| compound | symmetry | system | measured | method | remark | result |
|---|---|---|---|---|---|---|
| MgCu2-type BaPd$_2$ | - | - | - | r2SCAN+rVV10 | - | electronic density of states near the Fermi level (within about 0.4 eV) 0.235 states/eV per atom |
| anatase HfO2 | I41/amd | neutral O vacancy, 30-atom cell, O-rich | - | SevenNet-l3i5+D3(BJ) (machine-learned potential) | - | energy of formation 6.95 eV |
| B3 aluminum monophosphide | - | (110) surface plane, 7.8 Å film | - | PBE | - | ionisation energy 5.78 eV |
| BaTiO$_3$ (barium titanium oxide) | Pmm2, #25 | N incorporated on the O sublattice (site 2 of 3), under +0.8% of biaxial strain in the (100) plane, 1 in 24 | undoped BaTiO3 (perovskite, P4mm): band gap 3.22 eV | HSE06 | doubtful | calculated width of the largest electronic gap close to E$_F$ 2.000 eV |
| KNbO$_3$ (potassium metaniobate) | Pm, #6 | neutral Nb vacancy defect, 30-atom cell | - | PBE | doubtful | total magnetic moment per cell 1 μB |
| CdBeSeTe | P3m1 | Sb substituting for Te, 1 in 9 | - | PBE | - | a 4.150 Å; unit-cell parameter c 6.964 Å; average distance from the impurity site to the 4 nearest atoms 2.562 Å; relative change in mean atomic volume -0.283 % |
| NbW$_2$ | Fmmm, #69 | (010) surface plane, 9.1 Å film | - | PET-OMat-S (machine-learned potential) | - | surface energy per unit area 2.88 J m⁻² |
| GaSe (gallium monoselenide) | P6$_3$/mmc, #194 | (10$\bar{1}$0) surface plane, 13.0 Å film | - | revPBE+D3(BJ) | doubtful: it includes the strain energy of another functional's geometry | surface energy per unit area 0.71 J m⁻² |
| SnGeSe$_2$ | P2$_1$/m, #11 | - | - | rVV10 | - | average distance from Sn to its 3 nearest neighbors 2.814 Å |
| Bi$_2$Sb$_2$SeTe$_5$ | Cm, #8 | - | - | r2SCAN | doubtful: it includes the strain energy of another functional's geometry | enthalpy of formation -0.20 eV/atom |
| NbW$_3$ | Fm$\bar{3}$m, #225 | - | - | PET-MAD-S 1.6 (machine-learned potential) | - | volume per atom 16.4 A^3/atom |
| Bi4S3Te3 | C2/m | - | - | PBE+D3(BJ) | - | enthalpy of formation -0.33 eV/atom |
| Sn$_2$S$_3$Te | R$\bar{3}$m, #166 | - | - | PET-OMAD-S+D3(BJ) (machine-learned potential) | - | G$_{Hill}$ 25.73 GPa; VRH Young's modulus 64.17 GPa; elastic stiffness coefficient c$_{11}$ 71.23 GPa; elastic stiffness coefficient c$_{12}$ 21.90 GPa; elastic stiffness coefficient c$_{13}$ 25.40 GPa; elastic stiffness coefficient c$_{33}$ 96.86 GPa |
| HfZrS$_4$ | - | neutral S vacancy defect (next to 2 Hf and 1 Zr) in a sheet, 36-atom cell | - | PBEsol | - | work function 5.05 eV |
| zinc-blende SnGe | - | (110) surface plane, 6.6 Å film, hydrogen-capped | - | r2SCAN | - | EA 3.72 eV |
| TaSe$_2$ (tantalum(IV) selenide) | - | nanosheet | - | LDA | - | work function 5.65 eV |
| Hf | P6/mmm | - | Hf (phase not stated): band gap 0 eV (a metal, no gap) | MS2 | - | calculated E$_g$ 0.00 eV |
| HfZr$_3$NbN$_5$ | Cm, #8 | neutral N vacancy defect (next to 1 Hf and 5 Zr), 30-atom cell | - | PBEsol | - | average outward relaxation of the first-neighbor shell around the defect 0.050 Å; maximum host-atom displacement Δr$_{max}$ 0.055 Å |
| B2AlAsSb2 | P3m1 | (11-20) surface, 7.6 Å film | - | HSE06+D3(BJ) | - | calculated minimum direct band gap 1.329 eV |
| LuFeGaO$_4$ | R3m, #160 | - | - | PBEsol | doubtful | electronic density of states near the Fermi level (within about 0.4 eV) 0.429 states/eV per atom; degree of spin polarisation around E$_F$ -95.04 % |
| Na2Al2SiGe | P4mm | neutral Na-on-Ge antisite, 24-atom cell, from the pure elements | - | LDA | doubtful: it includes the strain energy of another functional's geometry | energy of formation 1.77 eV |
| Li$_4$AgCl$_5$ | I4/mmm, #139 | Se incorporated on the Cl sublattice (next to 1 Ag and 5 Li), 10% Se | - | PBE | doubtful | calculated width of the largest electronic gap close to E$_F$ 2.162 eV |
| NaBiSSe | R3m, #160 | (11$\bar{2}$0) surface plane, 8.2 Å film | - | PBEsol | - | surface energy per unit area 0.44 J m⁻² |
| Bi$_3$SbTe$_6$ | Cm, #8 | - | - | HSE06@PBE | - | calculated width of the largest electronic gap close to E$_F$ 0.434 eV; calculated HOMO-LUMO energy gap ΔE$_{HL}$ 0.434 eV |